Calculated properties

Formula & Symmetry & Case & Functional & Average displacement of first-nearest-neighbor atoms away from the defect site [Å] & Largest displacement magnitude among host-lattice atoms [Å] \\
\hline
Ga₈PdMg₂ & P4/mmm, tetragonal & neutral Mg monovacancy, 33-atom cell & r²SCAN & -0.124 & 0.196 \\
Zr₃Hf₄N₇ & C2/m, monoclinic & neutral N monovacancy (site 4 of 4), 42-atom cell & r²SCAN & 0.032 & 0.046 \\
Mg2Pb5S5Se2 & Cm & neutral Se-on-S antisite (site 4 of 5), 42-atom cell & HSE06 & 0.058 & 0.059 \\
HfSeTe & Cm, monoclinic & neutral Hf-on-Te antisite (site 3 of 3), 27-atom cell & rVV10 & 0.124 & 0.184 \\
Mn2Fe3Ni3 & P4mm & neutral Mn vacancy (next to 4 Fe and 8 Ni), 32-atom cell & r²SCAN & -0.053 & 0.085 \\
PdRh₂Si₂ & P4/mbm, tetragonal & neutral Pd monovacancy, 30-atom cell & PBEsol & -0.017 & 0.054 \\
Al₄Ni₂CoIr & I4mm, tetragonal & neutral Al-on-Ir antisite, 32-atom cell & r²SCAN & 0.032 & 0.104 \\
Al₅CoTa & P4/mmm, tetragonal & neutral Ta-on-Al antisite (12-fold site), 28-atom cell & r²SCAN & -0.018 & 0.065 \\
K₂UO₄ (potassium uranate) & I4/mmm, tetragonal & neutral K monovacancy, 35-atom cell & PBEsol & 0.104 & 0.223 \\
Fe2CoNi5 & Pbam & neutral Co-on-Ni antisite (site 3 of 3), 32-atom cell & r²SCAN & 0.001 & 0.025 \\
Pt₉Mg₂Sb & P4/mmm, tetragonal & neutral Mg monovacancy, 24-atom cell & r²SCAN & -0.045 & 0.247 \\
RbGeFBr₂ & P2₁/m, monoclinic & neutral Br monovacancy, 40-atom cell & HSE06 & -0.359 & 0.397 \\
Ca2PdAu3In2 & P3m1 & neutral Au vacancy (next to 3 Au, 4 Ca, 3 In and 1 Pd), 32-atom cell & r²SCAN & -0.013 & 0.215 \\
Mo₂Nb₂TaSi₁₀ & Fmmm, orthorhombic & neutral Ta-on-Nb antisite, 45-atom cell & r²SCAN & 0.001 & 0.005 \\
ZnBeTe₂ & P4̄m2, tetragonal & neutral Be-on-Te antisite, 32-atom cell & HSE06 & -0.201 & 0.585 \\
ZnY₃ & P4/mmm, tetragonal & neutral Y monovacancy (4-fold site), 32-atom cell & r²SCAN & -0.026 & 0.085 \\